DFT results

Within r²SCAN+rVV10, BaCa2CdBr8 [P2/m] is found to have an electron band mass of 0.60 m_e.

Within r²SCAN+rVV10 shifted to the HSE06 gap, Sn2TeSe3 [Pm] is found to have a refractive index along the a axis at 589 nm of 3.67, a refractive index at 589 nm for light polarized along b of 3.75 and a refractive index nc at 589 nm of 3.79.

Zr4In5Al2 [P2/m] was studied in r2SCAN, where its N(EF) equals 0.52 per eV per atom.

In the lab, Na4Cd3Se5 (orthorhombic) shows a density of 4.582 g/cm³ (110 K, calculated from lattice parameters). Within r²SCAN+rVV10, Na4Cd3Se5 [Pnma] is found to have a ΔE_hull of 0.0 meV per atom, an E_coh of 2.86 eV/atom and a theoretical density of 4.59 g cm⁻³.

Within r2SCAN, La4Ni3Pd [Pmm2] is found to have a G of 13.8 GPa, an E-modulus of 38.5 GPa, a Poisson coefficient of 0.39, a theoretical density of 7.42 g cm⁻³, a bulk modulus of elasticity of 60.2 GPa and a universal anisotropy index (5G_V/GR + KV/KR − 6) of 2.0.

Within r²SCAN+U, Tl2ZnNp3O12 [P-1] is found to have a saturation magnetic polarisation Js of 0.036 T.

Within r²SCAN+SOC, K3Tl3PtO8 [R-3m] is found to have a valence-band spin splitting of 0.00 meV, a k-linear spin-splitting coefficient of the valence band of 0.00 eV Å, a spin splitting of the conduction band of 0.00 meV and a conduction-band spin-splitting coefficient α of 0.00 eV Å.

Within r2SCAN, Ce2O(CN2)2 [C2/c] is found to have an occupation n_2p per O atom of 4.8, an occupied O 2p band centre relative to the VBM of -4.26 eV, an occupation n_2p per N atom of 3.8 and an occupied N 2p band centre relative to the VBM of -5.26 eV.

Within r²SCAN+U, CdCo4O8 [C2/m] is found to have a total magnetic moment per atom of 0.00 Bohr magnetons per atom.

Within r2SCAN, Co3AuSi6 [R-3m] is found to have an ε′(633 nm) of 2.0 and an imaginary part of the dielectric constant at a wavelength of 633 nm of 11.

Sc3Mg4Ag [P4/mmm] was studied in r2SCAN (remark: metallic, and in good metals electrons carry most of the heat), where its B/G ratio equals 1.85, its longitudinal speed of sound equals 5.38 km/s, its transverse acoustic velocity equals 3.02 km/s, its mean acoustic wave velocity equals 3.36 km/s, its Debye temperature equals 357 K and its minimal lattice thermal conductivity (k_min) equals 0.81 W/mK.

Ce3O3S2 [Pnma] was studied in r2SCAN, where its Ce-5d N(EF) per eV per Ce atom equals 0.030, its Ce-4f N(EF) per eV per Ce atom equals 2.31, its O-2p N(EF) per eV per O atom equals 0.019 and its S-3p N(EF) per eV per S atom equals 0.038.

Within r²SCAN+rVV10, GaBrCl [C2/m] is found to have a G of 9.4 GPa, an E-modulus of 23.4 GPa, a Poisson coefficient of 0.24, a theoretical density of 3.55 g cm⁻³, a bulk modulus of elasticity of 11.3 GPa and a universal anisotropy index (5G_V/GR + KV/KR − 6) of 2.2.

Within r2SCAN, Pt9Zn2Sb [P4/mmm] is found to have a spectral reflectance R(λ) at 450 nm of 59 %, a spectral reflectance R(λ) at 550 nm of 67 %, a spectral reflectance R(λ) at 633 nm of 65 % and a spectral reflectance R(λ) at 650 nm of 64 %.

Within r²SCAN+rVV10, BaSm2Se4 [Pnma] is found to have a formation enthalpy of -2.31 eV/atom.

HfVAt6 [P-31m] was studied in r²SCAN+rVV10, where its conduction-band density-of-states effective mass equals 1.7 m_e, its effective density of states at the conduction band edge at 300 K equals 5.6e+19 per cm³, its energy distance to the next-lowest conduction band with the same spin orientation equals 0.27 eV, its hole effective mass equals 9.5 m_e, its DOS effective mass m*_DOS (holes) equals 13 m_e and its effective density of states in the valence band at 300 K equals 1.1e+21 per cm³.